DFT results

one-shot HSE06 on r2SCAN+rVV10 orbitals and geometries predicts that a substrate-free ZrO₂ film 6 cation layers thick, cut parallel to the (100) plane of the antipolar Pbca crystal (planes indexed in a 10.1 Å × 5.3 Å × 5.1 Å cell, no surface passivation, after in-plane cell relaxation, using pre-relaxation areas) (remark: not checked against measurements; the k-mesh can miss a band edge) has an E_vac − E_CBM(bulk) averaged over both faces of 3.05 eV.
one-shot HSE06 on r2SCAN+rVV10 orbitals and geometries predicts that an isolated slab with 8 metal-atom layers built from bulk P21/c HfO₂ in the (110) orientation (2 O replaced by 2 F apiece on each surface per 38 Å² cell) (remark: not checked against measurements; the k-mesh can miss a band edge) has an E_vac − E_CBM(bulk) averaged over both faces of 4.81 eV.
one-shot HSE06 on r2SCAN+rVV10 orbitals and geometries predicts that an isolated slab with 8 metal-atom layers built from bulk P21/c Hf₀.₅Zr₀.₅O₂ in the (-101) orientation (Hf and Zr ordered on alternate planes, 1 peroxide-forming O added to each side of the 35 Å² slab cell) (remark: not checked against measurements; the k-mesh can miss a band edge) has an electron affinity (EA) from the bulk conduction band minimum, higher-vacuum-level face of 3.56 eV and an EA (bulk band edge, lower-vacuum-level surface) of 2.40 eV.
one-shot HSE06 on r2SCAN+rVV10 orbitals and geometries predicts that anatase TiO₂ (101) (bulk I41/amd, free-standing slab, 4 cation layers) (2×1 cell, with 1 × (O replaced by 2 F) on each face per 39 Å² cell) (remark: not checked against measurements; one-shot gaps come out too wide in this compound; the k-mesh can miss a band edge) has an E_vac − E_CBM(bulk) averaged over both faces of 5.42 eV.
r2SCAN+rVV10 predicts that a freestanding (110) film of cubic-phase CeO₂ (fluorite, space group Fm-3m) with a thickness of 8 cation layers (each surface carrying 1 added H₂O per 42 Å²) (remark: not checked against measurements; sensitive to the arrangement of H; the k-mesh can miss a band edge) has an electron affinity (EA) from the bulk conduction band minimum, higher-vacuum-level face of 4.21 eV and an EA (bulk band edge, lower-vacuum-level surface) of 4.17 eV.
HSE06 on r2SCAN+rVV10 geometries predicts that a free-standing (11-20) film of 3 cation layers cut from α (corundum, R-3c) Ga2O3 (indexed on a 5.0 × 5.0 × 13.4 Å cell, bare) (remark: not checked against measurements; it may have no barrier to the lower form; only metastable; the k-mesh can miss a band edge) has an E_vac − E_CBM(bulk) averaged over both faces of 4.78 eV.